First-principles data

Formula  Symmetry  System  Theory  Remark  A(⁷Li) principal value (smallest in magnitude) [MHz]  Intermediate-magnitude principal value of the ⁷Li hyperfine tensor [MHz]  Largest-magnitude principal value of the ⁷Li hyperfine tensor [MHz]
w-AlN  -  Li_{Al}–Si_{Al} center, charge 0, spin 1/2, about C1 symmetry, nucleus: Li with 4 N at 1.93 to 2.36 Å, part of the defect, 2.36 Å from the atom with the most spin  HSE06  -  -2.00  -9.80  -10.1
wurtzite GaN  P63mc  Fe on Ga's site next to Li on Ga's site, charge -2, spin 5/2, about Cs symmetry, nucleus: Li with 4 N at 2.03 to 2.08 Å, part of the defect, 3.13 Å from the atom with the most spin  HSE06  -  -0.03  -0.31  2.67
monoclinic HfO2  -  In_{Hf}–Li_{i} center, charge -1, spin 1/2, about C1 symmetry, nucleus: Li with 4 O at 1.88 to 1.96 Å, 1 In at 2.42 Å and 1 Hf at 2.53 Å, part of the defect, 2.53 Å from the atom with the most spin  HSE06  this charge is never the stable one  0.69  -1.40  -1.96